Calculated properties

Q: What does a learned potential, which relaxed it where DFT didn't give for As₂LaSr₂ [R3̄m]?
A: The relaxed volume (MLIP only) is 37.30 Å3/atom, the formation energy ΔE_f predicted by a machine-learned interatomic potential (MLIP) for its own relaxed structure is -1.269 eV per atom and the MLIP E_hull (MLIP-relaxed structure) is 91 meV per atom.

Q: What does perturbation theory (r2SCAN) give for o-P₂Si [Pbam] (temperature: 300, bands: hse06, carriers: holes, doping: 19)?
A: The optical dielectric constant (AMSET input) is 7.6.

Task: estimate the HSE06 result for F₆PbPo [R3̄].
Answer: calculated min. direct gap 5.31 eV

Task: estimate the r2SCAN+D4 result for BrF₆NO [P1].
Answer: calculated electronic band gap 3.47 eV

Q: What does r2SCAN give for AgGaSe₄Si [Pc]?
A: The average volume per atom is 25.3 Å3/atom.

Task: estimate the r2SCAN result for Ge₃La₃Ru₂ [Cmcm].
Answer: density 7.54 g/cm3, energy relative to the most stable decomposition products 81 meV per atom, cohesive energy (E_coh) 5.23 eV per atom and total DOS at the Fermi energy 0.68 per eV per atom

Task: estimate the r2SCAN+rVV10 result for AuBr2Cl [C2/m].
Answer: average volume per atom 30.1 Å3/atom

Task: estimate the HSE06 result for ZrNI [R-3m].
Answer: calculated electronic band gap 1.49 eV

Task: estimate the r2SCAN+rVV10 result for Be₄I₁₆KNa₇ [Pm].
Answer: average volume per atom 33.6 Å3/atom

Task: estimate the rev-vdW-DF2 result for InSiTe₃ [C2/m].
Answer: E_f -0.18 eV per atom

Task: estimate the r2SCAN+rVV10 result for BiO₂ [C2/c].
Answer: max. Brillouin FOM (n⁷p²/ρv) 369 10⁻⁹ m² s/kg, pressure derivative of the average refractive index (dn/dP) 2.64 10⁻³ per GPa, highest photoelastic stress coefficient 22.84 per TPa and maximum acousto-optic figure of merit M_2 for longitudinal waves 25.33 10⁻¹⁵ s³/kg

Q: What does HSE06 give for ordered W₀.₅Mo₀.₅Se₂ [P6̄m2]?
A: The in-plane ⟨m_h*⟩ (HSE06) is 0.37 m₀.

Task: estimate the r2SCAN+rVV10 result for BiBrSe [Pnma].
Answer: average volume per atom 30.3 Å3/atom

Q: What does LDA give for Ruddlesden-Popper Al₂Gd₂O₇Sr?
A: The TDDFT absorption depth at 30.4 nm is 14.8 nm, the TDDFT absorption depth at 58.4 nm is 8.6 nm, the TD-DFT reflectivity R at λ = 30.4 nm is 2.3 % and the TD-DFT reflectivity R at λ = 58.4 nm is 6.9 %.

Q: What does PBEsol give for Ba3CdN [P63/mmc]?
A: The E_f is -0.42 eV per atom.

Q: What does a fit to the RPA's screening (on r2SCAN's bands) give for ordered TlI₀.₅Cl₀.₅ [P4/mmm]?
A: The screening parameter μ is 1.19 Å⁻¹.